First-principles data

Formula  Space group  System  Theory  Result
MgZnO2  C2/m  uniaxial [010] strain of -3%, laterally clamped  rigid-ion Morse (force field)  E_strain 9.115 meV/atom; uniaxial tensile stress (negative in compression) -10.90 GPa
Ga5N3As2  R3m  +2% biaxial strain in (10-10), no Poisson relaxation  DFT-PBEsol  E_strain 10.06 meV/atom; mean in-plane stress σ∥ (positive = tensile) 5.005 GPa